RPBE on PBEsol geometries gives Mo_W at the 71° mixed 1/2⟨111⟩ dislocation in tungsten (W) (Im$\bar{3}$m) (1/2⟨111⟩(110) slip system, dislocation line along ⟨111⟩, one defect every 8.2 Å along the dislocation) (remark: the same calculation in r2SCAN missed its lab check) a dislocation binding energy E$_{b}$ (E$_{b}$ > 0 means attraction) of 0.11 eV.